Calculated properties

DFT (PBEsol) gives a substitutional Ga impurity at the Co site (Ga_Co) in CoAl in R-3m, no. 166 (1/16 substitution) a lattice constant a of 2.680 Å, a lattice constant c of 11.66 Å, a mean distance from the doped site to its 12 nearest neighbours of 2.626 Å and a change in volume per atom of 1.237 %.

DFT (PBE) predicts that MgCdSe2 in P63mc, no. 186 has a lattice constant a of 4.316 Å and a lattice constant c of 14.06 Å.